compound  symmetry  system  theory  remark  result
Au  Fm-3m  Sn on Au's site at the top of the slip by 1/6[11-2] on (111)  r2SCAN  not checked against measurements  segregation energy (on the site nearest the fault plane, negative if bound) -0.086 eV; change in the fault energy per 1% of sites (estimated for a dilute random solution) -2.5 mJ/m²
elemental rhodium (Rh)  Fm3̄m  substitutional Ti on the Rh site at the maximum of the generalized stacking fault energy (GSFE) curve for 1/6[112̄] slip on the (111) plane  RPBE on r2SCAN geometries  not checked against measurements  segregation energy (on the site nearest the fault plane, negative if bound) 0.012 eV; segregation energy (on the lowest site near the fault, negative if bound) -0.119 eV